Calculated properties

DFT-PBEsol run on stannite CZSiS in I-42m, tetragonal finished: E_form = -0.60 eV atom⁻¹
DFT (LDA) run on ZnAg2Pt2 in I4/mmm, tetragonal finished: E_form = -0.23 eV atom⁻¹
DFT-r2SCAN run on RhV8 in I4/mmm, tetragonal finished: E_form = -0.19 eV atom⁻¹
PET-OMAD-S (machine-learned potential) run on PdHfSi in Pnma, orthorhombic finished: E_form = -1.02 eV atom⁻¹
r2SCAN+rVV10 run on PtTi3S3Se5 in P3m1, trigonal finished: E_form = -1.17 eV atom⁻¹
DFT-r2SCAN run on ZrVSe4 in C2/m (remark: doubtful: it includes the strain energy of another functional's geometry) finished: E_form = -1.15 eV atom⁻¹
DFT-PBEsol run on Pt4Si in I4/m finished: E_form = -0.25 eV atom⁻¹
DFT (LDA) run on In2CdSeTe3 in P1, triclinic finished: E_form = -0.35 eV atom⁻¹